r²SCAN run on InNi6Sb in Pmm2, No. 25 finished: bare conduction-electron plasma energy Ep = 4.17 eV, minimum principal-axis bare plasma energy ħω_p,min = 3.62 eV, lowest plasmon energy ħω_pl = 14.74 eV, plasmonic FOM (−Re ε/Im ε) at 633 nm = 0.41, solar absorptance of an opaque sample = 39 %, T_vis of a 10 nm film = 32 %
r²SCAN run on ZnZr5Sb2 in I4/mcm, No. 140 finished: mean Zr Bader volume = 17.9 Å^3, mean Zn Bader volume = 21.0 Å^3, mean Sb Bader volume = 30.3 Å^3
r²SCAN run on Ca5Si3F in I4/mcm finished: E_f = -1.2 eV per atom
r2SCAN+rVV10 run on C30H44S4 in P-1, No. 2 finished: splitting of the top two valence bands = 0.34 eV
r²SCAN run on Au2AgSr5 in I4/mcm, No. 140 finished: electric field gradient Vzz at Ag = -4.59 ×10²¹ V/m², ηQ(Ag) = 0.00
r2SCAN+U+rVV10 run on WTe2Cl6 in P21/c, No. 14 finished: absolute value of the spin moment μS at the W site (SOC included) = 0.60 μ_B
r2SCAN+rVV10 run on TlAuBr3 in Cmc21 finished: electric field gradient Vzz at Tl = 5.22 ×10²¹ V/m², ηQ(Tl) = 0.22
r²SCAN run on Al3Mg8 in P-1, No. 2 finished: incompressibility = 47 GPa